Calculated properties

- lanthanum europium iodide LaEuI4 in C2/c: r²SCAN+rVV10 largest spin moment within a sphere 6.95 μB
- lanthanum cobalt selenide La2CoSe in Cmcm: r²SCAN+rVV10 largest spin moment within a sphere 1.67 μB
- MoCr5Rh6 intermetallic in P2/m: r2SCAN largest spin moment within a sphere 2.95 μB
- scandium plutonium iodide Sc2PuI6 in C2/m: r²SCAN+rVV10 largest spin moment within a sphere 5.41 μB
- strontium manganese fluoride SrMnF4 in Cmc21: r²SCAN+U largest spin moment within a sphere 4.19 μB, best other order less best altermagnet -11 meV per magnetic atom
- La2Co4Ge3Sb in P4mm: r2SCAN largest spin moment within a sphere 1.20 μB, best other order less best altermagnet -82 meV per magnetic atom
- Tl2FeCl4 in P21: r²SCAN+U+rVV10 largest spin moment within a sphere 3.46 μB, mean spin splitting in the top 1 eV of filled states 0.010 eV, mean spin splitting in the bottom 1 eV of empty states 0.012 eV, best other order less best altermagnet -0.3 meV per magnetic atom
- Ag2UO2(PO4)2 in C2/m: r2SCAN largest spin moment within a sphere 0.46 μB, best other order less best altermagnet -23 meV per magnetic atom
- cesium thallium cobalt bromide CsTlCo2Br6 in C2/c: r²SCAN+U+rVV10 largest spin moment within a sphere 2.59 μB, best other order less best altermagnet -0.6 meV per magnetic atom
- NiRh4Ir4 intermetallic in I4/mmm: r2SCAN largest spin moment within a sphere 0.46 μB
- CrPd4Au intermetallic in C2/m: r2SCAN largest spin moment within a sphere 3.43 μB
- strontium magnesium neptunium oxide Sr2MgNpO6 in P21/c: r²SCAN+U largest spin moment within a sphere 1.04 μB, mean spin splitting in the top 1 eV of filled states 0.013 eV, mean spin splitting in the bottom 1 eV of empty states 0.004 eV, best other order less best altermagnet -0.1 meV per magnetic atom
- Ba2Co2P2N in C2/m: r2SCAN largest spin moment within a sphere 1.17 μB
- ytterbium zinc osmium oxide Yb2ZnOsO6 in C2/m: r2SCAN largest spin moment within a sphere 1.30 μB
- Ti3FeRh2Al3 intermetallic in P-62m: r2SCAN largest spin moment within a sphere 0.68 μB
- SrZnNi(PO4)2 in P-1: r²SCAN+U largest spin moment within a sphere 1.71 μB
- HfMnRuRh intermetallic in F-43m: r2SCAN largest spin moment within a sphere 3.98 μB
- Y4Co7Sn6 intermetallic in Im-3m: r2SCAN largest spin moment within a sphere 1.65 μB
- Y4CoZn intermetallic in C2/c: r2SCAN largest spin moment within a sphere 1.13 μB
- manganese oxide Mn8O21 in P-1: r²SCAN+U largest spin moment within a sphere 2.77 μB
- rubidium potassium neptunium sulfide RbK2NpS4 in P2/m: r²SCAN+rVV10 largest spin moment within a sphere 2.37 μB
- thallium uranium bromide TlUBr6 in Cc: r²SCAN+rVV10 largest spin moment within a sphere 1.20 μB, mean spin splitting in the top 1 eV of filled states 0.006 eV, mean spin splitting in the bottom 1 eV of empty states 0.004 eV, best other order less best altermagnet -0.1 meV per magnetic atom
- K2Mn3V2O8(CO3) in P63/m: r²SCAN+U largest spin moment within a sphere 4.17 μB
- hafnium chromium silicide Hf2Cr3Si in R-3m: r2SCAN largest spin moment within a sphere 1.57 μB
- iron tin tungsten oxide FeSnWO6 in C2/c: r²SCAN+U largest spin moment within a sphere 3.49 μB
- Tl2MnGeBr6 in R-3: r²SCAN+U+rVV10 largest spin moment within a sphere 4.51 μB
- KGdCl4 in P-1: r²SCAN+rVV10 largest spin moment within a sphere 6.95 μB
- Rb2Cu3(SeO3)4 in P-1: r²SCAN+U largest spin moment within a sphere 0.73 μB
- niobium iron germanide Nb2FeGe2 in C2/m: r2SCAN largest spin moment within a sphere 1.95 μB
- B19 VPt: r2SCAN largest spin moment within a sphere 1.39 μB
- gadolinium rhenium oxide Gd3ReO7 in Cmcm: r2SCAN largest spin moment within a sphere 6.87 μB, mean spin splitting in the top 1 eV of filled states 0.010 eV, mean spin splitting in the bottom 1 eV of empty states 0.003 eV, best other order less best altermagnet 0.2 meV per magnetic atom
- zirconium cobalt arsenide ZrCo4As2 in P42/mnm: r2SCAN largest spin moment within a sphere 1.58 μB, best other order less best altermagnet -33 meV per magnetic atom